Q: What does r2SCAN+rVV10 give for Zn substituting for Co (site 1 of 4) in Sc3Co8Sn (space group P3m1) (1 in 24) (remark: doubtful: it includes the strain energy of another functional's geometry)?
A: The substitution energy is -0.1 eV.

Q: What does r2SCAN+SOC give for substitutional In on the Sn site in Rh6SbSn (space group No. 225) (sublattice concentration 1/4) (remark: doubtful: it includes the strain energy of another functional's geometry)?
A: The substitution energy is 0.4 eV.

Q: What does DFT-HSE06 give for substitutional Mg on the Sn site in cubic tin monotelluride (sublattice concentration 1/16) (remark: doubtful: it includes the strain energy of another functional's geometry)?
A: The substitution energy is -1.2 eV.

Q: What does AM05 give for Al substituting for B in LaCoBN (space group P4/nmm) (1 in 8) (remark: doubtful: it includes the strain energy of another functional's geometry)?
A: The substitution energy is 1.4 eV.

Q: What does DFT-r2SCAN give for substitutional Sb on the Te site (site 5 of 5) in ordered Mg0.2Hg0.8Te (space group No. 8) (sublattice concentration 1/15) (remark: doubtful)?
A: The substitution energy is 1.2 eV.

Task: estimate the DFT (LDA) result for substitutional Sc on the Ti site in SnTi3 (space group No. 221) (sublattice concentration 1/24) (remark: doubtful: it includes the strain energy of another functional's geometry).
Answer: substitution energy -0.1 eV

Q: What does DFT-r2SCAN give for Cd substituting for Zn in KZn2BO3Br2 (space group R32) (1 in 14)?
A: The substitution energy is 0.8 eV.

Q: What does DFT-r2SCAN give for substitutional Sr on the Ba site in BaLaO6Ti2 (space group No. 123) (sublattice concentration 1/4)?
A: The substitution energy is -0.1 eV.

Q: What does DFT-r2SCAN give for substitutional Mo on the Ti site (next to 6 Al and 6 Ti) in titanium monoaluminide (TiAl) (space group No. 51) (sublattice concentration 1/16)?
A: The substitution energy is 0.0 eV.

Q: What does r2SCAN+rVV10 give for substitutional Cd on the Ga site (site 1 of 2) in ordered In0.375Ga0.25Al0.375As (space group No. 8) (sublattice concentration 1/6) (remark: doubtful: it includes the strain energy of another functional's geometry)?
A: The substitution energy is 1.1 eV.

Task: estimate the vdW-DF2 result for Bi substituting for Sn (site 2 of 3) in Sn2Si3 (space group I-4m2) (1 in 12).
Answer: substitution energy 0.9 eV

Q: What does r2SCAN+D3(BJ)-ATM give for substitutional O on the C site in AuC2Hf4Zn (space group No. 187) (sublattice concentration 1/8)?
A: The substitution energy is -3.2 eV.

Task: estimate the PET-OMAD-S (machine-learned potential) result for Ta substituting for Hf (8-fold site) in Hf5In3 (space group P63/mcm) (1 in 20).
Answer: substitution energy 0.4 eV

Task: estimate the GAM result for substitutional In on the Sn site in La3O3Sn (space group No. 12) (sublattice concentration 1/4) (remark: doubtful: it includes the strain energy of another functional's geometry).
Answer: substitution energy 0.4 eV

Q: What does AM05 give for Ge substituting for B (next to 1 F and 3 O) in BiB2O4F (space group P32) (1 in 6) (remark: doubtful: it includes the strain energy of another functional's geometry)?
A: The substitution energy is 4.7 eV.

Q: What does r2SCAN+rVV10 give for substitutional Pb on the Cr site in CrGaSe3 (space group No. 9) (sublattice concentration 1/6)?
A: The substitution energy is 1.8 eV.